Q: What does PBE+D3(BJ) give for Cl substituting for Se (site 2 of 4) in W3MoSe8 (Pmm2) (1 in 16)?
A: The mean distance from the doped site to its 3 nearest neighbours is 2.495 Å.

Task: estimate the PBEsol result for S replacing N (site 4 of 8) in SnGeSi₄N₈ (Pm) (doped with 6.25% sulfur).
Answer: mean distance from the doped site to its 3 nearest neighbours 2.258 Å and change in volume per atom 3.528 %

Q: What does PBE+D3(BJ) give for I replacing Te in W₃MoSe₆Te₂ (Pmm2) (substitution level 1/4) (remark: doubtful)?
A: The mean distance from the doped site to its 3 nearest neighbours is 2.743 Å.

Task: estimate the rVV10 result for O on a lattice site (site 1 of 2) in graphite (carbon) (P6₃/mmc) (biaxial ε_∥ = +3% on (0001), doping level 1/48) (remark: doubtful: the cell's symmetry or starting geometry may have kept it from a lower structure).
Answer: mean distance from the doped site to its 3 nearest neighbours 1.560 Å and change in volume per atom -0.199 %